Simulation summary

According to r2SCAN meta-GGA, LaZr2Ir2 [I4/mmm] (at 3 GPa) has a density of states N(E) averaged over approximately E_F ± 0.2 eV of 0.688 states/eV per atom. According to HSE06 hybrid DFT, B1 zinc(II) selenide (biaxial ε_∥ = +2%, (001) plane) has a density of states N(E) averaged over approximately E_F ± 0.2 eV of 0.165 states/eV per atom, a mean Fermi velocity ⟨v_F⟩ of 3.811 10⁵ m/s, a ΔE vs. the undeformed cell of 6.022 meV atom⁻¹ and an average in-plane stress (tensile positive) of 2.393 GPa. When ZnHOF (Pna21) is measured, the optical gap is 3.25 eV (298 K, indirect transition assumed in Tauc analysis, UV-Vis Tauc plot). At the evGW0@r²SCAN level, rhombohedral ZnHOF [R3m, no. 160] (input structure in space group R3m) shows a calculated bandgap energy of 6.6 eV. According to HSE06 hybrid DFT, trigonal PbZn3SSe3 [P3m1, no. 156] (cell parameters taken from CdZn3SSe3) has a lowest Γ-point phonon frequency excluding acoustic modes (imaginary reported as negative) of -28.00 1/cm. According to DFT (PBEsol), rhombohedral KLaSe2 [R-3m, no. 166] has a volume per atom of 31 Å^3/atom. According to r2SCAN meta-GGA, monoclinic Sc2BN3 [C2/m, no. 12] has a formation energy of -1.2 eV atom⁻¹. At the OFR2 level, tetragonal Mn2Mo [I4/mmm, no. 139] (remark: doubtful) shows a density of states N(E) averaged over approximately E_F ± 0.2 eV of 1.487 states/eV per atom, a mean Fermi velocity ⟨v_F⟩ of 1.987 10⁵ m/s, a spin polarization P close to the Fermi level of 63.77 % and a maximum local spin moment of 1.784 μB. At the PET-OMat-S (machine-learned potential) level, In3Ga2Sb5 [R3m] (remark: without LO-TO splitting) shows a top zone-centre optical mode of 196 1/cm. At the DFT (PBEsol) level, rhombohedral MgCdS2 [R3m, no. 160] shows an energy per atom referenced to the P-4m2 structure of 1.96 meV atom⁻¹. At the HSE06 hybrid DFT level, orthorhombic Ca2Pd4SiGeAs2 [Amm2, no. 38] shows a calculated bandgap energy of 0.0 eV. According to Stillinger-Weber (force field), cubic Hg4Te3S [P-43m, no. 215] has a Voigt–Reuss–Hill shear modulus of 15.90 GPa, an E_VRH of 42.90 GPa, a highest zone-center phonon frequency of the computed cell of 321.1 1/cm, a mixing energy relative to HgTe and HgS in the F-43m structure of 15.33 meV atom⁻¹, a Poisson's ratio (Hill) of 0.349 and a longitudinal sound velocity v_l (polycrystalline) of 2.916 km s⁻¹. According to r2SCAN meta-GGA, Sc6SiGeC2 [Fm-3m] (+1.6% biaxial strain in the (001) plane) has a volume per atom of 18 Å^3/atom. At the HSE06 hybrid DFT level, trigonal Ti2SiMoC4 [P3m1, no. 156] shows a volume per atom of 12 Å^3/atom. At the PET-OMat-S (machine-learned potential) level, Ni3Zn3Al [R-3m] shows an elastic stiffness coefficient c44 of 36.25 GPa, a Poisson's ratio (Hill) of 0.353, a longitudinal sound velocity v_l (polycrystalline) of 5.085 km s⁻¹, a transverse elastic wave velocity in the polycrystal of 2.421 km s⁻¹ and a Debye temperature (elastic) of 341.7 K. According to optPBE-vdW, orthorhombic VPd [Pmma, no. 51] (remark: without LO-TO splitting) has a top zone-centre optical mode of 227 1/cm. According to HSE06 hybrid DFT, trigonal Sn2GeSi5 [P3m1, no. 156] (biaxial ε_∥ = +0.8%, (0001) plane) has a ΔE vs. the undeformed cell of 1.699 meV atom⁻¹ and an average in-plane stress (tensile positive) of 1.393 GPa. Experimentally, GaAs (F-43m) has a thermal conductivity of 0.44 W/(cm K), or 44 W/(m K). At the PET-OMat-S (machine-learned potential) level, ZB gallium(III) arsenide shows a direction-averaged lattice contribution to the thermal conductivity at 300 K of 31.59 W/(m K) and a Tr(κ_L)/3 at 300 K with zero isotopic mass variance of 32.22 W/(m K). At the r2SCAN meta-GGA level, TaV2Mo5 [I4/mmm] shows a volume per atom of 15 Å^3/atom. At the DFT-LDA level, Mo6AlGe [Pm-3] (remark: doubtful) shows a mixing energy relative to Mo3Ge and Mo3Al in the Pm-3n structure of -10.53 meV atom⁻¹. According to PET-OMAD-S (machine-learned potential), gamma-MoC [P-6m2] (+1% biaxial strain in the (0001) plane) has a lowest Γ-point phonon frequency excluding acoustic modes (imaginary reported as negative) of 568.1 1/cm. According to DFT (PBEsol), rhombohedral Na4ZnAs2 [R-3m, no. 166] (biaxial ε_∥ = -1.6%, (0001) plane) has a ΔE vs. the undeformed cell of 2.334 meV atom⁻¹ and an average in-plane stress (tensile positive) of -0.908 GPa. According to r2SCAN meta-GGA, triclinic K2SnSe3 [P-1, no. 2] (-1.5% biaxial strain in (001), no Poisson relaxation) (remark: without LO-TO splitting) has a top zone-centre optical mode of 269 1/cm. At the PET-OMat-S (machine-learned potential) level, monoclinic Hf2TaNbC4 [P2/m, no. 10] shows a lowest Γ-point phonon frequency excluding acoustic modes (imaginary reported as negative) of 115.0 1/cm. According to HSE06 hybrid DFT, tetragonal Zr2Ta2Rh [I4/mmm, no. 139] has a calculated bandgap energy of 0.0 eV. According to SevenNet-0 (machine-learned potential), rhombohedral PtTe [R3m, no. 160] has a lowest Γ-point phonon frequency excluding acoustic modes (imaginary reported as negative) of 36.14 1/cm. At the rev-vdW-DF2 level, K2NiF4-type C2S shows a lowest Γ-point phonon frequency excluding acoustic modes (imaginary reported as negative) of 200.1 1/cm. At the PET-OMat-S (machine-learned potential) level, rhombohedral Pd2Ag3 [R-3m, no. 166] shows a formation energy of -0.1 eV atom⁻¹. According to PET-OMat-S (machine-learned potential), trigonal VTi2SiC4 [P3m1, no. 156] (-1% [11-20] uniaxial strain) (remark: without LO-TO splitting) has a top zone-centre optical mode of 754 1/cm. At the WC level, triclinic AgMnInTe3 [P1, no. 1] (+3% biaxial strain in (100), no Poisson relaxation) shows a magnetization M of 0.0 Bohr magnetons per atom. According to HSE06+BSE, trigonal YAlN2 [P3m1, no. 156] (-1.5% biaxial strain in (10-10), no Poisson relaxation) has a n_BSE(589 nm) of 2.569. At the DFT (PBEsol) level, orthorhombic La2YSc [Pmmm, no. 47] (remark: doubtful: it relaxed to a cell whose proportions differ from the given one's by over 8%; without LO-TO splitting) shows a top zone-centre optical mode of 161 1/cm. According to PET-MAD-S 1.6 (machine-learned potential), orthorhombic In4Ga2P3Sb3 [Pmm2, no. 25] has a B_0 of 55 GPa.